Calculated properties

ωB97M-V//ωB97X-D3(BJ) predicts that gaseous RuCl3Br⁺ (doublet, cation of: bromotrichlororuthenium) has an electronic energy of the quartet relative to the doublet of 0.33 eV.
DFT (r2SCAN) gives N bound to the Ni vacancy in NiSi (space group Pnma, #62) (3 Si and 1 Ni around N, counting Ni vacancy formation relative to pure Ni, N supplied by NH3 with loss of H2) (remark: not checked against measurements) a solution energy (without zero-point energy) of 2.97 eV and a solution energy (with zero-point energy) of 2.56 eV.
PBEsol (partly with r2SCAN force constants) + T-matrix and Boltzmann transport predicts that Cl_C in 4H-SiC (4H phase, 1×10²⁰ cm⁻³ defects on C h sites, charge state +3, without free-carrier scattering, orientationally averaged) (remark: the same calculation in r2SCAN missed its lab check on dopants that give free carriers; the defect's scattering is probably a little low; from a small supercell, whose images affect the defect strongly) has a reduction of the lattice thermal conductivity at 300 K of 50 % and an added thermal resistivity at 300 K of 2.3 m K/kW.
r2SCAN-D4//rev-vdW-DF2 predicts that solid Mg(C5Me5)2 (molecular solid crystallizing in P21/c, primitive cell containing 6 formula units) (remark: the same calculation in rev-vdW-DF2 missed its lab check on differences between like compounds) has a static sublimation energy (no vibrations) of 98.2 kJ/mol, a sublimation enthalpy at 298 K (estimated as the static energy minus 2RT) of 93.3 kJ/mol and a D4 dispersion part of the static sublimation energy of 66.7 kJ/mol.
LAK on r2SCAN geometries predicts that a Zn atom (bonded to 4 O; 3.09 Å from the defect) at an O vacancy holding one H (charge +1; as H on metal; the missing O was bonded to 2 Ga and 1 Zn; nearest metals Ga at 1.8 Å, Zn at 2.0 Å, Ga at 2.7 Å, Zn at 3.1 Å and Zn at 3.6 Å) in InGaZnO4 in a low-density amorphous state at 5.24 g/cm³ (remark: such values missed their lab check; a learned potential made the glass) has a quadrupole coupling C_Q of ⁶⁷Zn of 39.9 MHz.
r2SCAN+rVV10 gives CF2 on amorphous HfO2 with 6.7 OH/nm² (0.84 intact molecules per nm²) (remark: partly dissociated, with a bond stretched by over 18%; one small patch, and a learned potential made the glass; at best metastable, as a reacted form is lower in r2SCAN+rVV10; a bond of the surface opens) a shortest bond from adsorbate C to surface Hf of 2.34 Å, a shortest bond from adsorbate F to surface Hf of 2.29 Å, a shortest bond from adsorbate C to surface O of 1.35 Å and a largest change in C-F bond length on adsorption of 0.237 Å.
DFT (r2SCAN) gives an O atom (neighbours In at 2.13 Å (which has 6 O), In at 2.16 Å (4 O), In at 2.20 Å (5 O), In at 2.57 Å (6 O); 2.88 Å from the defect) at an O vacancy holding one H (charge -1; as H on metal; the missing O was bonded to 3 In; nearest metals In at 2.0 Å, In at 2.0 Å, In at 2.2 Å, In at 3.3 Å and In at 3.8 Å) in a-In-Zn-O (cation ratio In:Zn = 2:1) (remark: not checked against measurements; a learned potential made the glass; the structure isn't a minimum in HSE06; it may ionize in a larger cell; metals trap two of the electrons, and in HSE06 such forms are almost never as stable as charge +1; includes a lasting rearrangement of the glass; without the cell's charged background, about 0.2 eV higher per unit of positive charge; with the core hole its sign may differ) an initial-state O 1s binding-energy shift (relative to its element's mean in the defect-free film) of 0.30 eV and an initial-state O 1s binding-energy shift (relative to the same atom without the defect) of 0.51 eV.
PBEsol + a wind-force scattering model predicts that the jump of one host Sc atom into a neighboring Sc vacancy in Al3Sc (space group Pm-3m) (4.09 Å jump with fractional vector 1, 0, 0) (remark: the same calculation in r2SCAN missed its lab check; may depend on the cell's size; another atom leaves its site on the way; its sign is often wrong in transition metals) has an electron-wind coefficient K, the wind's effective charge times the resistivity (negative if pushed along the electron flow) (current along the jump) of -299 μΩ cm.
rev-vdW-DF2//r2SCAN+rVV10 gives the reaction SiHCl(g) → SiHCl* (addition to dangling bonds; the Si atom bridges the two sites) at the two atoms of one dimer (bare Ge and bare Ge) on otherwise H-passivated Si(001)-2×1 surface (surface supercell of 2.36 nm²) (remark: not checked against measurements; one of the step's bonds has already formed) an adsorption energy before reaction (negative if bound) of -1.69 eV.
RPBE//rev-vdW-DF2 gives the reaction Ru(cod)(CO)3* → Ru(cyclo[CCH2CH2CHCHCH2CH2CH])(CO)3* + H* on Ru(0001) (cod: 1,5-cyclooctadiene) (remark: this method puts whole depositions too far uphill; a ligand is bound by another atom than usual) a reaction energy (each species adsorbed separately) of 0.13 eV.
r2SCAN+rVV10//rev-vdW-DF2 gives the elementary step C2H4* → 2CH2* on CoAl(110) (Al/Co-terminated) (remark: the same calculation in rev-vdW-DF2 missed its lab check; the energy of spin polarization is rev-vdW-DF2's; the program warned about an electronic state; the slab's lower magnetic state isn't used) an activation barrier from the adsorbed reactant of 1.37 eV and an energy of the transition state relative to the gas-phase reactant of -0.31 eV.
scalar-relativistic Hartree-Fock gives an isolated system of one neutral copper atom and one neutral lead atom (lowest-lying state found, unrestricted orbitals) (remark: unlike r2SCAN's) a net number of unpaired spins (1.6 Å apart) of 3, a net number of unpaired spins (1.8 Å apart) of 3, a net number of unpaired spins (2 Å apart) of 3 and a net number of unpaired spins (2.2 Å apart) of 3.
r2SCAN-D4/SMD//B3LYP-D4 predicts that the aqueous cleavage of the Si-N bond of Si(NH2)F2-NHSiH3 (a cluster model of silicon nitride) by H3PO4 (3 further explicit waters, etchant at 1 mol/L, associative path) (remark: this method missed its lab check; probably overstates the barrier, as another protonated group would leave first; ωB97M-V's Si-N barriers are far below those from measured etch rates) has a Gibbs energy barrier at 25 °C (largest rise from the reactants or any minimum reached first) of 39.3 kJ/mol and a log10 of the Eyring rate per bond in s⁻¹ (25 °C, 1 mol/L of etchant) of 5.9.
ωB97M-V/SMD//B3LYP-D4 predicts that the first intermediate in the cleavage of the Si–Sn bond of the SiGeSn cluster model SiH2(OH)-SnH3 by OH⁻ in water (3 further explicit waters, etchant at 1 mol/L, associative path; at this point: adduct) has a Si-Sn Wiberg bond order (bond to the leaving group) of 0.88, an intrinsic atomic orbital charge on the central Si of 0.89 e and an intrinsic atomic orbital charge on the leaving Sn of 0.32 e.
PBE0-D3(BJ)/SMD//B3LYP-D4 predicts that the aqueous reaction of HF with Si(OH)F2–NHSiH3 (a molecular model of silicon nitride) to cleave the Si–N linkage (1 M etchant, 3 more waters treated explicitly, associative channel) (remark: this method missed its lab check; no saddle was found, so a constrained structure stands in for it) has a Gibbs energy of the third transition state relative to the separated reactants (Si-N breaks, 25 °C) of -2.9 kJ/mol.
PBE0-D3(BJ)//ωB97X-D3(BJ) gives an intermediate of the gas-phase ligand exchange Mo(CH2CHCH2)Cp(CO)2 + AlH3 → MoH(CH2CHCH2)(CO)2 + AlH2Cp (singlet, both breaking and forming bonds present) (remark: not checked against measurements) an enthalpy at 298 K relative to the separated reactants of -39.8 kJ/mol.
r2SCAN on HSE06 geometries predicts that a vacancy of As in zinc-blende GaAs (space group F-43m) (charge +2, spin 1/2, about C3v symmetry, nucleus: As with 4 Ga at 2.45 to 2.46 Å, 6.02 Å from the atom with the most spin, mean of 3 alike) (remark: this charge is never the stable one; rough, as it's sensitive to the k-mesh) has a quadrupole coupling eQVzz/h of ⁷⁵As of 13.4 MHz.
DFT (r2SCAN) gives an O atom (bonded to 1 In and 2 Ga; 3.04 Å from the defect) at an O vacancy holding one H (charge +1; as H on metal; the missing O was bonded to 2 In and 1 Ga; nearest metals In at 1.9 Å, In at 2.1 Å, Ga at 2.6 Å, Ga at 3.1 Å and Ga at 3.3 Å) in amorphous In-Ga oxide (In:Ga = 2:1) (remark: not checked against measurements; a learned potential made the glass; without the cell's charged background, about 0.2 eV higher per unit of positive charge; with the core hole its sign may differ) an initial-state O 1s binding-energy shift (relative to its element's mean in the defect-free film) of 0.06 eV and an initial-state O 1s binding-energy shift (relative to the same atom without the defect) of -0.20 eV.
PBEsol on r2SCAN geometries gives Hf migration by the vacancy mechanism in CuAl2 (space group I4/mcm) (on Al's site, paired with a vacancy of Al) (remark: not checked against measurements; activation energies built on it missed their lab check) a migration barrier (within the (110) plane) of 1.69 eV, a upper bound on the migration barrier (in all three dimensions) of 2.93 eV and a top of the highest hop in which the guest moves (above the lowest guest-vacancy pair) of 1.63 eV.
DFT (r2SCAN) gives an extra Li atom in densified amorphous SiO2 (charge 0, mean over cells) (remark: the glass is a bond-switching model; charge or spin leaves the guest in some cells) a Bader charge of Li (at the transition state of migration) of 0.93 e, a net spin moment (at the transition state of migration) of 1 μB, a distance from Li to its nearest atom (at the transition state of migration) of 1.94 Å and a strain energy of the glass (at the transition state of migration) of 3.54 eV.
rev-vdW-DF2//r2SCAN+rVV10 gives the reaction GeCl2(g) → GeCl2* (addition to dangling bonds; the Ge atom bridges the two sites) at the two atoms of the upper terrace's last dimer (bare Si and bare Si) on clean vicinal Si(001)-2×1 with rebonded SB steps (surface supercell of 4.73 nm²) (remark: r2SCAN+rVV10 missed its lab check on barriers; a lower path may exist; other bonds change too; the steps were kept buckled, though a level form with spins is lower in some methods) a transition-state energy (relative to the separated reactants) of -1.00 eV and a reverse barrier of 0.36 eV.
transition-state theory on rev-vdW-DF2//r2SCAN+rVV10 predicts that the reaction MoCl5 → MoCl4* + Cl* at a full inhibitor layer of 1,2,4-triazole (bound by triazole → C2H3N3*; 2.7 per nm²), less one molecule per cell, on clean W(110) surface (10 Pa gas pressure, 1.48 nm² cell) (remark: not checked against measurements; with estimated vibrations) has a Arrhenius activation energy of the reaction from the adsorbed state (400 °C) of 0.25 eV, a log10 of the rate constant of the reaction from the adsorbed state in s⁻¹ (400 °C) of 11.4, a log10 of the reverse rate constant in s⁻¹ (400 °C) of 11.9 and a log10 of the forward rate per site in s⁻¹, ignoring the reverse reaction (400 °C) of 4.1.
DFT (r2SCAN) predicts that an O atom (bonded to 1 In, 1 Ga and 2 Zn; 3.62 Å from the defect) at interstitial H (charge +1; as a hydroxyl; nearest metals Zn at 2.3 Å, Zn at 2.3 Å, Zn at 2.5 Å, In at 2.6 Å and In at 2.7 Å) in amorphous In-Ga-Zn oxide (In:Ga:Zn = 3:1:2) (remark: not checked against measurements; a learned potential made the glass; without the cell's charged background, about 0.2 eV higher per unit of positive charge; with the core hole its sign may differ) has an initial-state O 1s binding-energy shift (relative to its element's mean in the defect-free film) of -0.11 eV and an initial-state O 1s binding-energy shift (relative to the same atom without the defect) of 0.27 eV.
hybrid DFT (HSE06) predicts that Co_i in cubic SrTiO3 (chemical potentials referenced to the elemental phases) (remark: a lower state may be missing; an unsure finite-size correction; a hybrid suits this metal reservoir poorly; not checked against measurements) has a formation energy with Fermi level at valence band top (charge +5) of -5.01 eV.